Simulation summary

With vdW-DF-C09, we obtain for the tetragonal Pt1 Ta2(001) surface [I4/mmm, no. 139] (d_slab = 12.7 Å) a vacuum work function of 4.64 eV.
With r2SCAN+SOC, we obtain for the (11-20) surface of MgSc4AgZn2 [R-3m] (9.6 Å film) a vacuum work function of 3.87 eV.
With LDA, we obtain for the hexagonal Pd1 Pt2 Zn3 Zr3(10-10) surface [P-62m, no. 189] (d_slab = 12.4 Å) a vacuum work function of 3.83 eV.
Calculations on the (110) surface of Hf4CuZn3 [P4/mmm] (6.8 Å film) with HSE06 yield a vacuum work function of 4.32 eV.
Calculations on the CaBe2Ge2-type SrPd2Sb2(100) surface (d_slab = 13.9 Å) with optB88-vdW yield a vacuum work function of 4.09 eV.
Calculations on the (010) surface of Mg2CuNiGe2 [Ibam] (18.5 Å film) with HSE06 yield a vacuum work function of 3.76 eV.
Calculations on the (110) surface of RuCo2Al3 [P4/mmm] (6.1 Å film) with HSE12 (remark: doubtful: the cells may be in different spin or electronic states, so their differences needn't come from the stated change) yield a vacuum work function of 4.73 eV.
Calculations on the monoclinic Ag8 Au2 In1(100) surface [C2/m, no. 12] (d_slab = 14.2 Å) with HSE06 yield a vacuum work function of 4.41 eV.
With HISS, we obtain for the (100) surface of Au3CuIn [Pmmn] (8.3 Å film) a vacuum work function of 4.51 eV.
With r2SCAN, we obtain for the tetragonal Hf1 Ir2 Sc1(110) surface [P4/mmm, no. 123] (d_slab = 6.6 Å) a vacuum work function of 4.34 eV.
Experiment gives VB2 (P6/mmm) a work function of 3.88 eV (probably effective work function, type uncertain, thermionic emission). Calculations on the hexagonal VB2(10-11) surface (d_slab = 7.8 Å) with PBEsol yield a vacuum work function of 4.72 eV.
Calculations on the tetragonal Ru1 Sc2 Zn2(110) surface [I4/mmm, no. 139] (d_slab = 9.1 Å) with HISS yield a vacuum work function of 4.09 eV.
Calculations on the (001) surface of Sc6Ru5Sn [Immm] (20.3 Å film) with PBEsol yield a vacuum work function of 4.00 eV.
Calculations on Li substituting for Pt in a sheet of PtTeSe4 (25% Li) with PBEsol yield a vacuum work function of 5.35 eV.
Calculations on a (100) film of Fe4Ni5 (about 11 Å thick ({110} on the underlying cubic axes)) with PBEsol yield a vacuum work function of 4.50 eV.
With PBEsol, we obtain for the trigonal Co1 Ni2 Si5 W1(11-20) surface [P3m1, no. 156] (d_slab = 3.7 Å) a vacuum work function of 4.79 eV.
Calculations on the (110) surface of Fe8Ni [I4/mmm] (11.9 Å film) with PBEsol yield a vacuum work function of 4.93 eV.
Calculations on the (101) surface of Fe4Zn3 [I4/mmm] (8.6 Å film) with BEEF-vdW yield a vacuum work function of 4.13 eV.
With r2SCAN, we obtain for the orthorhombic Ca1 La1 Si2(001) surface [Cmcm, no. 63] (d_slab = 6.6 Å) a vacuum work function of 3.50 eV.
Calculations on the orthorhombic Co1 Ge1 Si1 Ti1(100) surface [Pmn2_1, no. 31] (d_slab = 7.6 Å) with PBEsol yield a vacuum work function of 4.54 eV.
With BLYP, we obtain for the orthorhombic Mg3 N3 W1(001) surface [Cmcm, no. 63] (d_slab = 11.1 Å) a vacuum work function of 3.04 eV.
With r2SCAN, we obtain for the (110) surface of CaRhP [I41md] (10.2 Å film) a vacuum work function of 3.73 eV.
Calculations on the orthorhombic Ba5 Ca1(010) surface [Amm2, no. 38] (d_slab = 8.5 Å) with HSE06 yield a vacuum work function of 2.37 eV.
With PBEsol, we obtain for the orthorhombic Cu2 Ni1 O3(010) surface [Pmmn, no. 59] (d_slab = 4.7 Å) (remark: not the ground state) a vacuum work function of 4.66 eV.